Task: estimate the HSE06 result for a zirconium substitutional on aluminum in ordered Ga0.75Al0.25P (P-43m, #215) (an ordered alloy) (remark: this method missed its lab check).
Answer: highest stable charge 1 e and lowest stable charge -1 e